Simulation summary

* Sc₄AgHg₂In (#166): PET-OMat-S (machine-learned potential) formation energy -0.40 eV per atom
* Ti₂SeS (#164): r2SCAN+rVV10 formation energy -1.47 eV per atom
* AgMnTiTe4 (Imma): r²SCAN formation energy -0.52 eV per atom
* NaTbS₂ (#166): PBEsol formation energy -1.85 eV per atom
* Co₈Fe₄GaSi₃ (#221): PBEsol formation energy -0.37 eV per atom
* MnGa₂ (#123): RPA@PBEsol (remark: doubtful: it includes the strain energy of another functional's geometry) formation energy -0.20 eV per atom
* Mg2Al (C2/c): PBEsol formation energy 0.03 eV per atom
* WCo₂ (#227): SCAN (remark: doubtful: it includes the strain energy of another functional's geometry) formation energy 0.11 eV per atom
* RbLiAgF₆ (#163): LDA (remark: doubtful: it includes the strain energy of another functional's geometry) formation energy -1.99 eV per atom
* In₃PtAu₂ (#123): LDA (remark: doubtful: it includes the strain energy of another functional's geometry) formation energy -0.21 eV per atom
* WTa₄C₅ (#160): PET-OMAD-S (machine-learned potential) (remark: doubtful: it relaxed to a cell whose proportions differ from the given one's by over 8%) formation energy 0.03 eV per atom
* NbRu₂Ni (#123): RPA@r2SCAN formation energy -0.21 eV per atom
* Cs₂CdAsH (#11): HSE06 (remark: doubtful: it includes the strain energy of another functional's geometry) formation energy -0.35 eV per atom
* Al5AsSb4 (I-4): LDA formation energy -0.22 eV per atom
* U₂Zr (#191): r²SCAN formation energy 0.13 eV per atom
* Hf₂Co (#140): SCAN (remark: doubtful: it includes the strain energy of another functional's geometry) formation energy -0.29 eV per atom
* SrCaMg₄Cu₄ (#2): HSE06 formation energy -0.08 eV per atom
* Hf₂V₂C₃N (#166): HSE06 formation energy -0.95 eV per atom
* CoGaGe (#129): BLYP (remark: doubtful: it includes the strain energy of another functional's geometry) formation energy 0.07 eV per atom
* Au4AgSb (Cmmm): r2SCAN+SOC (remark: doubtful: it includes the strain energy of another functional's geometry) formation energy 0.06 eV per atom
* Na3ScF6 (Fm-3m): rSCAN formation energy -3.40 eV per atom
* BaCdBiF (P4/nmm): PBEsol formation energy -1.73 eV per atom
* C20H10F8O4 (P-1): SevenNet-l3i5+D3(BJ) (machine-learned potential) formation energy -0.55 eV per atom
* TiTaFeRh (#216): MACE-MPA-0 (machine-learned potential) formation energy -0.37 eV per atom